1. H interstitial defect in the vicinity of the orthorhombic HfO2(100)/a-SiO2 interface, 1.8 Å from interface 1 in a-SiO2, bonded to 1 O for q = +1 and to 1 Si for q = -1: hybrid DFT (HSE06) (remark: one site in one model; this method missed its lab check) defect charge transition energy (+1/-1) above the valence band edge of orthorhombic HfO2 3.71 eV, ε(+1/-1) below the CBM of orthorhombic HfO2 2.32 eV, E(+1/-1) − E_V, with E_V of amorphous SiO2 4.24 eV, (+1/-1) charge transition level below the CBM of amorphous SiO2 3.23 eV
2. an O vacancy near the interface of orthorhombic HfO2(100) on amorphous Al2O3, 2.8 Å into the orthorhombic HfO2 from interface 2, at a site bonded to 4 Hf: DFT (r2SCAN) (remark: one site in one model; a nearby site is lower; a lower state of another sort isn't counted; the same calculation in HSE06 missed its lab check) defect charge transition energy (+2/0) above the valence band edge of orthorhombic HfO2 2.98 eV